Calculated properties

[r2SCAN+U] FeCoMgO4 [P4122]: electron density of states mass = 15 m_e, effective density of conduction states at 300 K = 1.4e+21 per cm³, distance to the next conduction band of its spin = 0.00 eV, hole mass = 7.6 m_e, hole density of states mass = 7.4 m_e, effective density of valence states at 300 K = 5.1e+20 per cm³
[r2SCAN] Cu3MnTi8 [P4/mmm]: Curie temperature = 445 K, mean field temperature = 653 K, Curie Weiss temperature = 653 K, magnon bandwidth = 178 meV
[r2SCAN + SOC] Fe5NbTa6 [Immm]: magnetic anisotropy constant = 0.088 MJ/m³, magnetic anisotropy energy = 0.020 meV per magnetic atom
[r2SCAN with HSE06 band edges] La5O2NS4 [C2/m], C substituting for N, in the growth that favours it most (remark: further charges may be stable): formation energy with Fermi level at valence band top (charge +3) = -2.31 eV
[GW (G0W0 from r2SCAN)] O1-nickel dioxide: calculated band gap = 1.91 eV
[r2SCAN+U] Co4B6O13 [I-43m], at 300 K: frequency below which heat is carried (50%) = 77 cm-1, frequency below which heat is carried (90%) = 156 cm-1
[r2SCAN] Ga3Ir4MnLa2 [P-4m2]: field gradient Vzz (La) = 0.32 ×10²¹ V/m²
[r2SCAN] dimagnesium carbide (Mg2C) [Fm-3m]: hole polaron mass = 1.2 m_e
[r2SCAN+rVV10] Sr2Sb2Te [I4/mmm]: daylight through a 10 nm film = 64 %
[r2SCAN] AlPd3Ti2 [P2/m]: quadrupole coupling size (Al) = 4.87 MHz, highest NQR line (Al) = 1.44 MHz
[r2SCAN] Ca2MgSi2 [P4/mbm]: field gradient Vzz (Ca) = 1.70 ×10²¹ V/m², field gradient's asymmetry (Ca) = 0.22, quadrupole coupling size (Ca) = 1.68 MHz, highest NQR line (Ca) = 0.358 MHz, field gradient Vzz (Mg) = 1.45 ×10²¹ V/m², field gradient's asymmetry (Mg) = 0.00
[r2SCAN+rVV10] PdHgRb2Cl6 [I4/mmm]: field gradient Vzz (Hg) = -44.4 ×10²¹ V/m², field gradient's asymmetry (Hg) = 0.00
[r2SCAN] IrRhCr2 [I4/mmm]: energy above hull = 8 meV/atom
[r2SCAN] FeWN2 [P63/mmc]: states at Fermi level with spin-orbit coupling = 0.18 per eV per atom
[r2SCAN + SOC] PtPd2Co2 [Immm]: orbital moments (spins along b, Pd) = 0.026 μB, orbital moments (spins along b, Pt) = 0.092 μB, orbital moments (spins along c, Pd) = 0.026 μB, orbital moments (spins along c, Pt) = 0.081 μB
[r2SCAN] Ra3Yb2O5Te [P4/mmm]: volume = 21.6 Å³/atom
[r2SCAN] Sr6InAl [I4/mmm]: resistivity times mean free path along worst axis = 279 ×10⁻¹⁶ Ω m²
[r2SCAN] Pd3AuSn [C2/c]: field gradient Vzz (Au) = 7.86 ×10²¹ V/m², field gradient's asymmetry (Au) = 0.84, quadrupole coupling size (Au) = 104 MHz, highest NQR line (Au) = 57.8 MHz
[r2SCAN] monoclinic hafnium oxide [P21/c], complex of W substituting for Hf and a native O interstitial: metastable transition level above valence band (+4/+3) = -0.29 eV
[HSE06 + SOC] ZnBa2SbP [P21/m]: undoped Seebeck coefficient (second, 600 K) = -49 μV/K
[r2SCAN + SOC] In2CoSc [Cmcm]: magnetic anisotropy constant = 0.099 MJ/m³, magnetic anisotropy energy = 0.047 meV per magnetic atom
[r2SCAN] Al9Fe2Ba [P6/mmm] (remark: With all its spins parallel, the crystal lies 29 meV per spin above this order in r2SCAN, which is far less than in the model. So its spins don't follow the model, and none of these values can be relied on): Neel temperature = 481 K, mean field temperature = 555 K, Curie Weiss temperature = 99 K
[r2SCAN] IrMg2Sr [Cmcm]: field gradient Vzz (Ir) = 7.02 ×10²¹ V/m², field gradient's asymmetry (Ir) = 0.89, quadrupole coupling size (Ir) = 138 MHz, highest NQR line (Ir) = 77.9 MHz
[HSE06 + SOC] La2AuP2O [C2/m]: undoped Seebeck coefficient (best conducting, 300 K) = -297 μV/K, undoped Seebeck coefficient (second, 600 K) = 150 μV/K